{"compound": "ZrCu2Zn", "space_group": "Fm-3m", "method": "r²SCAN+rVV10", "density [g/cm³]": 8.15, "energy above competing phases [meV/atom]": -2, "cohesive energy [eV/atom]": 4.23, "states at Fermi level [per eV per atom]": 0.30}